First-principles data

Compound & Symmetry & System & Functional & Remark & Result & expt. \\
\hline
Sr2Pd3AsP2 & Immm & neutral Sr vacancy (next to 4 As, 2 P and 8 Pd), 32-atom cell & PBEsol & - & density of electronic states g(E) within roughly 0.4 eV on either side of the Fermi level 0.430 states/eV per atom & - \\
MgLa2Pd2 & P4/mbm, #127 & neutral O interstitial, 30-atom supercell & HSE06 & - & density of electronic states g(E) within roughly 0.4 eV on either side of the Fermi level 0.558 states/eV per atom & - \\
Y4BiTe3 & Cmmm, #65 & - & r2SCAN & - & density of electronic states g(E) within roughly 0.4 eV on either side of the Fermi level 0.488 states/eV per atom & - \\
LaPd7 & Fm-3m, #225 & neutral antisite Pd on the La sublattice, 32-atom supercell & r2SCAN+SOC & doubtful & density of electronic states g(E) within roughly 0.4 eV on either side of the Fermi level 1.220 states/eV per atom & - \\
BaMgAuZn & R3m, #160 & neutral Mg vacancy, 32-atom supercell & r2SCAN & - & density of electronic states g(E) within roughly 0.4 eV on either side of the Fermi level 0.571 states/eV per atom & - \\
Sc6As2Te3Se & C2/m & neutral Se-on-As antisite, 36-atom cell & HSEsol & - & density of electronic states g(E) within roughly 0.4 eV on either side of the Fermi level 0.398 states/eV per atom & - \\
Fe3Al & Fm-3m & - & TASK & - & density of electronic states g(E) within roughly 0.4 eV on either side of the Fermi level 0.694 states/eV per atom; DOS spin polarization near EF -57.91 %; largest atomic spin magnetic moment 2.752 μ_B & ordered moment = 1.46 μB (D03, for Fe, Fe1 site) \\
CoNi7Si2Ge2 & Pm, #6 & - & rev-vdW-DF2 & - & density of electronic states g(E) within roughly 0.4 eV on either side of the Fermi level 0.454 states/eV per atom & - \\